| Compound | System | Theory | Remark | Bader charge of W (ground state) [e] | Bader charge of W (with the core hole, counting its charge) [e] |
|---|---|---|---|---|---|
| W(110) (clean surface) | surface W atom (bonded to 10 W, and to 2 C of the adsorbate; 0.2 Å above the adsorbate-free surface's top heavy atom) beside the adsorbed product of the step Ru(dmbd)(CO)3 → Ru(dmbd)(CO)2* + CO* (dmbd = 2,3-dimethylbutadiene), coverage 0.88 × 10¹⁴ cm⁻² | r2SCAN on r2SCAN+rVV10 geometries | the product may have lower forms | 0.50 | -0.08 |